Calculated properties

[r²SCAN] orthorhombic YCo₂Ge₂ (Cmme): average DOS within approximately ±0.4 eV of the Fermi level = 0.695 states/eV per atom
[r²SCAN] trigonal Mg₃Au (P31m): average DOS within approximately ±0.4 eV of the Fermi level = 0.270 states/eV per atom